{"compound": "Mg2K3H7", "space_group": "I4/mmm", "method": "r2SCAN meta-GGA", "r2SCAN gap without the coupling [eV]": 4.06}
{"compound": "NaGaTe2O6", "space_group": "Pbca", "method": "r2SCAN meta-GGA", "r2SCAN gap without the coupling [eV]": 3.60}
{"compound": "HgTlLiTe2", "space_group": "C2/m", "method": "r2SCAN meta-GGA", "r2SCAN gap without the coupling [eV]": 1.09}
{"compound": "AcCaAsTe", "space_group": "R3m", "method": "r2SCAN meta-GGA", "r2SCAN gap without the coupling [eV]": 1.22}
{"compound": "Sr3IO6", "space_group": "R-3", "method": "r2SCAN meta-GGA", "r2SCAN gap without the coupling [eV]": 1.20}
{"compound": "Mg2K3RbGe2", "space_group": "Pm", "method": "r2SCAN meta-GGA", "r2SCAN gap without the coupling [eV]": 0.18}
{"compound": "NbRbCl6", "space_group": "C2/c", "method": "r2SCAN meta-GGA", "r2SCAN gap without the coupling [eV]": 2.51}
{"compound": "C15H14F2N2Si", "space_group": "P-1", "method": "r2SCAN meta-GGA", "r2SCAN gap without the coupling [eV]": 2.00}
{"compound": "GaScSr2Se5", "space_group": "Cmc21", "method": "r2SCAN meta-GGA", "r2SCAN gap without the coupling [eV]": 1.75}
{"compound": "KIO2Cl2", "space_group": "Cmcm", "method": "r2SCAN meta-GGA", "r2SCAN gap without the coupling [eV]": 3.73}
{"compound": "C10H18CaCl2F2N2O4", "space_group": "P21", "method": "r2SCAN meta-GGA", "r2SCAN gap without the coupling [eV]": 5.17}